[HSE06 hybrid DFT] Si-I, V_Si-N_Si associate, most stable geometry for each charge state: CTL (+1/0) referenced to the valence band edge, cell volume changed hydrostatically by -1.5% = 0.145 eV, CTL (+1/0) referenced to the valence band edge, cell volume changed hydrostatically by +1.5% = 0.246 eV, (+1/0) transition level above the valence band maximum under +2% biaxial (001) in-plane strain, for the lowest-energy orientation = 0.044 eV, ε(+1/0) − E_VBM for the lowest-energy orientation under [110] uniaxial stress at +1% strain = 0.167 eV